{"compound": "rhombohedral Bi1 In1 Sb2 Se6", "space_group": "R3m, rhombohedral", "method": "OFR2", "average electron effective mass [mₑ]": 0.16}